Simulation summary

Within HISS, interstitial H near the interface of monoclinic HfO2(001) on amorphous SiO2 (0.6 Å into the monoclinic HfO2 from interface 2, bonded to 1 O at charge +2, bonded to 1 Hf + 1 Si at charge -1) (remark: one site in one model; shallow levels aren't counted; its depth differs with its charge) is found to have a lowest-formation-energy charge state at the VBM of monoclinic HfO₂ of 2 e and a defect charge state favoured when the Fermi level sits at the conduction-band minimum of m-HfO₂ of -1 e.